tetragonal barium titanate (P4mm), Li-for-Ti substitution, growth conditions chosen to minimise the dopant's formation energy, chemical potentials of -2.54 eV (Li) and -8.88 eV (Ti) referenced to the elements | r²SCAN with HSE06 band edges (remark: the perfect host is probably unstable at 0 K; not checked against measurements) | formation energy E_f of the defect with charge +1 for a Fermi level at the top of the valence band: 3.06 eV | formation energy E_f of the defect with charge 0 for a Fermi level at the top of the valence band: 3.04 eV | formation energy E_f of the defect with charge -3 for a Fermi level at the top of the valence band: 5.04 eV | midgap formation energy: 0.08 eV
HfZrO4 (P21), Mn on Zr's site, an ordered alloy, with the pure elements as reservoirs | HSE06 (remark: a hybrid suits this metal reservoir poorly; not checked against measurements) | formation energy E_f of the defect with charge -2 for a Fermi level at the top of the valence band: 11.09 eV